DFT results

When orthorhombic PbAu₂P₂ (Cmcm, orthorhombic) (+0.75% equibiaxial strain in (010)) is calculated with PBE, the distance from phosphorus to the furthest atom in its first coordination sphere is 2.371 Å and the strain perpendicular to the (010) plane is -0.367 %.

When monoclinic Bi₂SeTe₂ (C2/m, monoclinic) is calculated with PBE+D3(BJ), the heat of formation is -0.21 eV atom⁻¹. When Bi2SeTe2 (R-3m) is measured, the formation enthalpy is -112 kJ/mol.

When orthorhombic FeMg₃Si₂O₈ (Pmc2₁, orthorhombic) is calculated with r2SCAN, the magnetic moment is 0.29 Bohr magnetons per atom.

When tetragonal SrLi₄N₂ (I4₁/amd, tetragonal) (-1.5% (001) biaxial strain, out-of-plane dimension fixed) is calculated with PBEsol, the mean NN distance is 2.037 Å, the shortest bond length from Li to its first coordination sphere is 1.869 Å and the distance from lithium to the furthest atom in its first coordination sphere is 2.195 Å.

We ran PET-OMAD-S (machine-learned potential) on cubic Rh₃YC (Pm3̄m, cubic) (-1.5% axial strain in the [111] direction) and found that its ΔE vs. the undeformed cell is 1.971 meV per atom and its applied uniaxial stress (σ > 0 for tension) is -3.004 GPa.

When tetragonal Al₄Sr (I4/mmm, tetragonal) is calculated with LDA, the average volume per atom is 21.2 Å³/atom.

When TaV2CN2 (Amm2) (on the lattice of TaW2CN2) is calculated with r2SCAN, the DOS near EF (about ±0.2 eV) is 0.667 states/eV per atom.

We ran LDA on cubic perovskite CdCsF₃ (Pm3̄m, cubic) and found that its lowest optical phonon frequency at Γ (imaginary shown as negative) is 82.89 1/cm, its direction-averaged optical dielectric constant is 2.746, its directionally averaged long-wavelength refractive index is 1.657 and its Δn (ne − no) is 0.000.